First-principles data

| Crystal | Space group | Case | Method | Remark | Resistivity at 300 K [μΩ cm] |
|---|---|---|---|---|---|
| ordered Cu3Sn0.5Ge0.5 | P-6m2 | - | PBEsol | - | 8.1 |
| Ti2In | P63/mmc | - | PBEsol | doubtful | 83.2 |
| NbIrCo2 | P4/mmm | -0.8% biaxial strain in the (110) plane | r2SCAN | - | 10.5 |
| Ti4AgAl5 | P4/mmm | - | PBEsol | - | 29.4 |
| SrCd2Ga2 | I4/mmm | - | PBEsol | - | 11.3 |
| Zr4Al | I4/m | - | r2SCAN | doubtful | 109.8 |
| Pd3Cu | I4/mmm | - | PBEsol | - | 14.0 |
| SrCu2Ga3 | P6/mmm | - | r2SCAN | - | 11.8 |
| Nb2W3Al | R-3m | - | r2SCAN | - | 20.0 |
| MgIrPtZn | F-43m | - | r2SCAN | - | 3.4 |
| LaAl2B2 | P-3m1 | - | r2SCAN | - | 20.3 |
| CdSc4C2S | P-6m2 | - | PBEsol | - | 92.8 |